Computed values

When the gas-phase EI fragmentation GeCl2Br2 + e⁻ → [GeCl2Br]⁺ + Br + 2e⁻ is calculated with ωB97M-V//ωB97X-D3(BJ) (remark: not checked against measurements), the thermochemical threshold at 0 K is 11.41 eV. We ran ωB97M-V//ωB97X-D3(BJ) on the gas-phase dissociative ionization e⁻ + AsH2(NHMe) → AsH2 + NHMe⁺ (rearranged) + 2 e⁻ (remark: not checked against measurements) and found that its thermochemical threshold at 0 K is 8.43 eV. We ran r2SCAN-D4//ωB97X-D3(BJ) on fragmentation of a free LuCl molecule into atomic lutetium and the Cl⁻ anion upon electron capture (remark: not checked against measurements; includes a large, rough spin-orbit shift; an atom's spin-orbit lowering may be too small) and found that its thermochemical threshold at 0 K is 1.91 eV. We ran ωB97M-V//ωB97X-D3(BJ) on the Br-loss channel forming HfCl3⁻ in DEA to gaseous HfCl3Br (remark: not checked against measurements) and found that its thermochemical threshold at 0 K is 3.11 eV. We ran PBE0-D3(BJ)//ωB97X-D3(BJ) on the gas-phase dissociative ionization e⁻ + SiHMe(OEt)2 → SiHMe(OEt) + OEt⁺ (rearranged) + 2 e⁻ (remark: not checked against measurements) and found that its thermochemical threshold at 0 K is 11.18 eV. When the H-loss channel forming RuCl2⁻ in DEA to gaseous RuHCl2 is calculated with B2GP-PLYP-D3(BJ)//ωB97X-D3(BJ) (remark: not checked against measurements), the thermochemical threshold at 0 K is -0.45 eV. We ran PBE0-D3(BJ)//ωB97X-D3(BJ) on the gas-phase ion-pair dissociation e⁻ + SiH2Br2 → SiH2Br⁺ + Br⁻ + e⁻ (remark: not checked against measurements) and found that its thermochemical threshold at 0 K is 8.48 eV. When the gas-phase ion-pair dissociation e⁻ + MgF2 → MgF⁺ + F⁻ + e⁻ is calculated with PBE0-D3(BJ)//ωB97X-D3(BJ) (remark: not checked against measurements), the thermochemical threshold at 0 K is 10.48 eV. When the gas-phase dissociative electron attachment e⁻ + SiMeCl3 → SiCl3⁻ + CH3 is calculated with B2GP-PLYP-D3(BJ)//ωB97X-D3(BJ) (remark: not checked against measurements), the thermochemical threshold at 0 K is 1.08 eV. We ran PBE0-D3(BJ)//ωB97X-D3(BJ) on the gas-phase dissociative ionization e⁻ + Si(NEt2)(OMe)2 → Si(NEt2)(OMe) + OCH3⁺ (rearranged) + 2 e⁻ (remark: not checked against measurements) and found that its thermochemical threshold at 0 K is 10.07 eV. When the gas-phase dissociative electron attachment e⁻ + AlH2(NHMe) → AlH(NHMe) + H⁻ is calculated with B2GP-PLYP-D3(BJ)//ωB97X-D3(BJ) (remark: not checked against measurements), the thermochemical threshold at 0 K is 3.06 eV. When the gas-phase dissociative ionization e⁻ + SiMe2F2 → SiMeF2 + CH3⁺ + 2 e⁻ is calculated with B2GP-PLYP-D3(BJ)//ωB97X-D3(BJ) (remark: not checked against measurements), the thermochemical threshold at 0 K is 13.86 eV. We ran CCSD(T)//ωB97X-D3(BJ) on the gas-phase ion-pair formation e⁻ + AlH2(NEtMe) → AlH(NEtMe)⁺ + H⁻ + e⁻ (remark: not checked against measurements) and found that its thermochemical threshold at 0 K is 9.19 eV. We ran PBE0-D3(BJ)//ωB97X-D3(BJ) on the gas-phase ion-pair formation e⁻ + SiMe3(iPr) → SiMe2(iPr)⁺ + CH3⁻ + e⁻ (remark: not checked against measurements) and found that its thermochemical threshold at 0 K is 9.98 eV. When the gas-phase ion-pair formation e⁻ + Si(NMe2)3(OH) → Si(NMe2)3⁺ + OH⁻ + e⁻ is calculated with PBE0-D3(BJ)//ωB97X-D3(BJ) (remark: not checked against measurements), the thermochemical threshold at 0 K is 8.88 eV. We ran r2SCAN-D4//ωB97X-D3(BJ) on the gas-phase dissociative electron attachment e⁻ + Hhfac → CF3C(O)CHC(CF2)OH⁻ + F (parent molecule: hexafluoroacetylacetone (enol)) (remark: not checked against measurements) and found that its thermochemical threshold at 0 K is 2.05 eV.